* Ti2MnPt2CoAl2 [C2]: r2SCAN (remark: not the ground state) total magnetic moment per atom 0.25 Bohr magnetons per atom
* trigonal TiHf2SSe5 [P3m1], +1.5% biaxial strain in the (0001) plane: rev-vdW-DF2 volume per atom 23.8 Å^3/atom
* NaLi2AcBi2 [P-3m1], on the lattice of NaLi2AcSb2: PBEsol C33 78.41 GPa, C44 36.03 GPa, Poisson's ratio νH in the Hill approximation 0.213, speed of sound (longitudinal, polycrystalline) 3.429 km/s, speed of sound (shear waves, polycrystal) 2.070 km/s, Debye temperature from elastic constants 232.5 K
* rhombohedral In4Te2SeS [R3m]: r2SCAN+D3(BJ) G_Hill 14.46 GPa, Young's modulus (Voigt–Reuss–Hill average) 36.50 GPa, C11 64.13 GPa, C12 20.38 GPa, C13 13.01 GPa
* NbMo4PtAl2 [Pm]: mBEEF E_f -0.29 eV per atom
* orthorhombic SnCaSrP2 [Cmc2_1], on the lattice of SrCaZnP2: HSE06 calculated minimum direct band gap 0.657 eV
* rhombohedral PbLa2I2 [R-3m], +0.5% biaxial strain in the (001) plane: HSE06+D3 calculated minimum direct band gap 0.896 eV, median optical transition energy 2.899 eV, strain energy 0.373 meV per atom, average in-plane stress (tensile positive) 0.284 GPa
* tetragonal MnGe2 [P4/mmm], spins alternating (100) planes: PBEsol volume per atom 14.4 Å^3/atom
* monoclinic C6Cl4O2 [P2_1/c], +1.5% biaxial strain in the (001) plane: HSE06+D3 largest Cl–ligand distance in the first coordination shell 1.685 Å, lattice strain perpendicular to the (001) planes -1.355 %
* SnPtS4 [Imma]: optB88-vdW volume per atom 22.5 Å^3/atom
* rutile TiO2 [P42/mnm]: PBEsol hole effective mass mh* harmonically averaged over directions 2.952 m0, highest phonon frequency at q = 0 for the cell used in the calculation 795.2 cm^-1 [experimental value: TiO2 (anatase, I41/amd): hole mass 0.8 m_e (298 K)]
* CrAl4 [I4/m], no spin: RPA@PBEsol (remark: doubtful: it includes the strain energy of another functional's geometry) energy difference ΔE relative to the ferromagnetically initialised solution 10.70 meV per Cr atom
* orthorhombic PtSnO4 [Cmmm], +1.5% biaxial strain in the (100) plane: rev-vdW-DF2 volume per atom 12.1 Å^3/atom
* rhombohedral Ni5Ba6O15 [R32], at 3 GPa: r2SCAN total magnetic moment per atom 0.08 Bohr magnetons per atom
* monoclinic MgCd2S3 [Cc]: PBEsol+D3 calculated band gap 1.70 eV
* triclinic Pb4H6Cl10Si4 [P-1], -3.6% uniaxial strain along [100]: HSE06+D3(BJ) electron band mass 0.95 m0
* orthorhombic ZnSiP2 [Pna2_1], +0.75% uniaxial strain along [100]: HSE06 calculated minimum direct band gap 2.377 eV, median optical transition energy 5.510 eV, strain energy 0.604 meV per atom, applied uniaxial stress (σ > 0 for tension) 1.157 GPa [experimental value: unstrained ZnSiP2 (I-42d): smallest direct gap 2.96 eV (300 K, electroreflectance)]
* GdAsO4 [I41/a]: HSE06 maximum site-projected spin moment 6.902 μ_B
* CuGePS [R3m], +1.5% shear strain between [0001] and [1-100]: HSE06 calculated band gap 0.64 eV
* trigonal AgLiCsF6 [P-31c]: PET-MAD-S 1.6 (machine-learned potential) (remark: without LO-TO splitting) maximum zone-center phonon frequency (no LO-TO splitting) 546 cm^-1
* rhombohedral CH6BF4N3 [R3m], at 2 GPa: HISS electron band mass 1.91 m0
* rhombohedral Na2RbP [R3m]: HSE06 E_f -0.29 eV per atom
* orthorhombic HfTe3Se [Ama2]: PBEsol volume per atom 28.5 Å^3/atom
* Mg3NbIr4 [Cmmm]: r2SCAN volume per atom 15.1 Å^3/atom
* rhombohedral Sc6TeO12 [R-3], at 12 GPa: r2SCAN volume per atom 10.8 Å^3/atom
* tetragonal Pd6MnHf [P4/mmm]: r2SCAN DOS within ~0.2 eV of EF 0.636 states/eV per atom, spin polarization near the Fermi level -4.09 %, maximum site-projected spin moment 4.331 μ_B, orbital part of the moment on the most strongly magnetic element 0.009 μ_B
* chalcopyrite AlAgSe2, +1.6% uniaxial strain along [110], other dimensions held: HSE06 lowest photon energy hν with α ≥ 10 μm⁻¹ 3.858 eV, R at 589 nm 18.40 %, n(589 nm) 2.502, extinction coefficient k at 589 nm 0.001, n(193 nm) 2.388, extinction coefficient k at 193 nm 1.601 [experimental value: unstrained AlAgSe2 (chalcopyrite, I-42d): refractive index 2.47]
* monoclinic ordered In0.4Ga0.6P [Cm]: HSE06 calculated minimum direct band gap 2.053 eV [experimental value: In0.4Ga0.6P (alloy, F-43m): band gap 1.85 eV (approximate, 30-35 nm film made by In ion implantation into GaP(111) and annealing)]
* triclinic C16H12N8Te2 [P-1]: r2SCAN+D3(BJ) volume per atom 11.2 Å^3/atom
* cubic Ir7Hf [Fm-3m]: LDA volume per atom 14.2 Å^3/atom
* tetragonal ZrAg2MgSe4 [I-4]: HSE12s K0 46 GPa
* hexagonal TaW3Se8 [P-6m2]: r2SCAN+rVV10 (remark: doubtful: it includes the strain energy of another functional's geometry) E_f -0.67 eV per atom